Calculated properties

According to DFT (r2SCAN), Zn2SnO4 (P4122) doped with 3.1×10^21 cm^-3 Ce on Zn sites (12.5% substitution) (ordered array of neutral impurities, 4 nearest-neighbor O, pure host's r2SCAN lattice, spin-orbit coupling neglected) (remark: not checked against measurements) has a mean energy of the second-lowest majority-spin Ce f level in the conduction band (above the valence band edge) of 4.95 eV, a bottom of the second-lowest majority-spin Ce f level in the conduction band (above the valence band edge) of 4.40 eV, a top of the second-lowest majority-spin Ce f level in the conduction band (above the valence band edge) of 5.77 eV, a filling of the second-lowest majority-spin Ce f level in the conduction band of 0.0 % and a share on Ce of the second-lowest majority-spin Ce f level in the conduction band of 86 %.
At the TASK on r²SCAN geometries level, In2O3 (Ia-3) with Ce on 3.12% of the In sites (9.5×10²⁰ cm⁻³) (periodic array of neutral dopants, site beside 6 O, at the undoped r2SCAN lattice, site symmetry 2, no spin-orbit coupling) (remark: not checked against measurements; another form is close in energy, and other methods may prefer it; dopant states pin the Fermi level, so the carrier count is an estimate) shows a mean energy of the second-lowest majority-spin Ce f level in the conduction band (above the valence band edge) of 4.33 eV, a bottom of the second-lowest majority-spin Ce f level in the conduction band (above the valence band edge) of 4.17 eV, a top of the second-lowest majority-spin Ce f level in the conduction band (above the valence band edge) of 4.58 eV, a filling of the second-lowest majority-spin Ce f level in the conduction band of 0.0 % and a share on Ce of the second-lowest majority-spin Ce f level in the conduction band of 93 %.